Crystal  Space group  Theory  Remark  Result
orthorhombic LaIr2B2  Fddd, #70  HISS  -  computed band gap 0.00 eV
tetragonal Ti2Ir  I4/mcm, #140  HSE06 hybrid DFT  -  density of states within about 0.2 eV of the Fermi level 0.732 states/eV per atom
trigonal MnPt3Ga2  P-3m1, #164  r²SCAN+rVV10  not the ground state  density of states within about 0.2 eV of the Fermi level 0.351 states/eV per atom; spin polarisation near the Fermi level 3.08 %; largest spin moment on one atom 4.182 μB
rhombohedral ordered Mg0.4Cd0.2Zn0.4S  R3m, #160  DD-RSH-CAM+SOC  -  computed smallest direct gap 3.734 eV